Q: What does r2SCAN give for the 11 non-hydroxyl O atoms (those within 4 Å of the defect) at interstitial H (charge +1; as a hydroxyl; nearest metals Zn at 2.3 Å, Zn at 2.4 Å, In at 2.7 Å, Zn at 2.9 Å and In at 2.9 Å) in amorphous In-Zn oxide (In:Zn = 2:1) (remark: not checked against measurements; a learned potential made the glass; without the cell's charged background, about 0.2 eV higher per unit of positive charge)?
A: The mean initial-state O 1s core-level shift (CLS) in binding energy vs. the same atoms without the defect is 0.07 eV.

Task: estimate the r2SCAN result for the 12 non-hydroxyl O atoms (those within 4 Å of the defect) at interstitial H (charge +1; as a hydroxyl; nearest metals Ga at 2.2 Å, In at 2.6 Å, In at 3.0 Å, Ga at 3.1 Å and In at 3.2 Å) in amorphous In-Ga-O with In:Ga = 3:1 (remark: not checked against measurements; a learned potential made the glass; without the cell's charged background, about 0.2 eV higher per unit of positive charge).
Answer: mean initial-state O 1s core-level shift (CLS) in binding energy vs. the same atoms without the defect 0.13 eV

Q: What does r2SCAN give for the 13 non-hydroxyl O atoms (those within 4 Å of the defect) at interstitial H (charge -1; as a hydroxyl; nearest metals Zn at 2.2 Å, Zn at 2.4 Å, Zn at 2.5 Å, Zn at 2.6 Å and Zn at 2.7 Å) in amorphous Ga-Zn-O with Ga:Zn = 1:2 (remark: not checked against measurements; a learned potential made the glass; metals trap two of the electrons, and in HSE06 such forms are almost never as stable as charge +1; includes a lasting rearrangement of the glass; without the cell's charged background, about 0.2 eV higher per unit of positive charge)?
A: The mean initial-state O 1s core-level shift (CLS) in binding energy vs. the same atoms without the defect is -0.22 eV.

Q: What does r2SCAN give for the 11 non-hydroxyl O atoms (those within 4 Å of the defect) at interstitial H (charge -1; as a hydroxyl; nearest metals Ga at 2.3 Å, In at 2.7 Å, In at 2.8 Å, In at 3.1 Å and Ga at 3.2 Å) in amorphous multicomponent oxide with In, Ga and Zn cations in a mole ratio of 2:3:1 (remark: not checked against measurements; a learned potential made the glass; it may ionize in a larger cell; metals trap two of the electrons, and in HSE06 such forms are almost never as stable as charge +1; without the cell's charged background, about 0.2 eV higher per unit of positive charge)?
A: The mean initial-state O 1s core-level shift (CLS) in binding energy vs. the same atoms without the defect is 0.05 eV.

Q: What does r2SCAN give for the 19 non-hydroxyl O atoms (those within 4 Å of the defect) at an O vacancy holding two H (charge +2; as one H on metal and a hydroxyl; the missing O was bonded to 3 In and 1 Zn; nearest metals In at 2.1 Å, In at 2.1 Å, Zn at 2.5 Å, In at 2.6 Å and Zn at 3.2 Å) in amorphous multicomponent oxide with In, Ga and Zn cations in a mole ratio of 2:1:3 (remark: not checked against measurements; a learned potential made the glass; without the cell's charged background, about 0.2 eV higher per unit of positive charge)?
A: The mean initial-state O 1s core-level shift (CLS) in binding energy vs. the same atoms without the defect is 0.20 eV.

Task: estimate the r2SCAN result for the 12 O atoms (those within 4 Å of the defect) at interstitial H (charge -1; as H on metal; nearest metals Ga at 1.5 Å, Zn at 2.2 Å, Ga at 2.7 Å, Ga at 3.0 Å and Ga at 3.3 Å) in amorphous Ga-Zn oxide (Ga:Zn = 5:1) (remark: not checked against measurements; a learned potential made the glass; usually not the lowest form at this charge; includes a lasting rearrangement of the glass; without the cell's charged background, about 0.2 eV higher per unit of positive charge).
Answer: mean initial-state O 1s core-level shift (CLS) in binding energy vs. the same atoms without the defect -0.01 eV

Q: What does r2SCAN give for the 19 O atoms (those within 4 Å of the defect) at an O vacancy with one H 3.2 Å away (charge -1; as H on metal; the missing O was bonded to 3 In and 1 Ga; the metals nearest to the vacant site are Ga at 1.7 Å, In at 1.8 Å, In at 2.5 Å, Ga at 3.6 Å and Ga at 3.7 Å) in amorphous In-Ga-O with In:Ga = 1:1 (remark: not checked against measurements; a learned potential made the glass; metals trap two of the electrons, and in HSE06 such forms are almost never as stable as charge +1; without the cell's charged background, about 0.2 eV higher per unit of positive charge)?
A: The mean initial-state O 1s core-level shift (CLS) in binding energy vs. the same atoms without the defect is -0.04 eV.

Q: What does r2SCAN give for the 15 O atoms (those within 4 Å of the defect) at an O vacancy with one H 2.1 Å away (charge -1; as H on metal; the missing O was bonded to 1 In and 3 Zn; the metals nearest to the vacant site are Zn at 1.6 Å, Zn at 1.9 Å, In at 2.0 Å, Zn at 2.7 Å and Zn at 3.3 Å) in amorphous multicomponent oxide with In, Ga and Zn cations in a mole ratio of 3:1:1 (remark: not checked against measurements; a learned potential made the glass; it may ionize in a larger cell; metals trap two of the electrons, and in HSE06 such forms are almost never as stable as charge +1; without the cell's charged background, about 0.2 eV higher per unit of positive charge)?
A: The mean initial-state O 1s core-level shift (CLS) in binding energy vs. the same atoms without the defect is -0.07 eV.

Task: estimate the r2SCAN result for the 13 non-hydroxyl O atoms (those within 4 Å of the defect) at interstitial H (charge +1; as a hydroxyl; nearest metals Ga at 2.2 Å, Ga at 2.4 Å, Ga at 2.7 Å, Ga at 2.7 Å and Ga at 2.8 Å) in amorphous In-Ga-O with In:Ga = 1:2 (remark: not checked against measurements; a learned potential made the glass; includes a lasting rearrangement of the glass; without the cell's charged background, about 0.2 eV higher per unit of positive charge).
Answer: mean initial-state O 1s core-level shift (CLS) in binding energy vs. the same atoms without the defect 0.08 eV

Task: estimate the r2SCAN result for the 13 O atoms (those within 4 Å of the defect) at an O vacancy (charge 0; the missing O was bonded to 4 Ga; nearest metals Ga at 1.2 Å, Ga at 1.7 Å, Ga at 2.2 Å, Ga at 2.5 Å and Ga at 3.5 Å) in Ga$_2$O$_3$ in the amorphous phase (remark: not checked against measurements; a learned potential made the glass).
Answer: mean initial-state O 1s core-level shift (CLS) in binding energy vs. the same atoms without the defect 0.09 eV

Q: What does r2SCAN give for the 12 non-hydroxyl O atoms (those within 4 Å of the defect) at interstitial H (charge -1; as a hydroxyl; nearest metals Zn at 2.3 Å, Zn at 2.3 Å, Zn at 2.4 Å, Zn at 2.4 Å and Zn at 2.5 Å) in amorphous Ga-Zn-O with Ga:Zn = 1:5 (remark: not checked against measurements; a learned potential made the glass; it may ionize in a larger cell; metals trap two of the electrons, and in HSE06 such forms are almost never as stable as charge +1; includes a lasting rearrangement of the glass; without the cell's charged background, about 0.2 eV higher per unit of positive charge)?
A: The mean initial-state O 1s core-level shift (CLS) in binding energy vs. the same atoms without the defect is -0.22 eV.

Task: estimate the r2SCAN result for the 14 O atoms (those within 4 Å of the defect) at an O vacancy (charge +2; the missing O was bonded to 1 In and 2 Ga; nearest metals Ga at 2.5 Å, In at 2.7 Å, In at 3.4 Å, Ga at 3.6 Å and Ga at 3.7 Å) in amorphous In-Ga-O with In:Ga = 1:5 (remark: not checked against measurements; a learned potential made the glass; includes a lasting rearrangement of the glass; without the cell's charged background, about 0.2 eV higher per unit of positive charge).
Answer: mean initial-state O 1s core-level shift (CLS) in binding energy vs. the same atoms without the defect -0.21 eV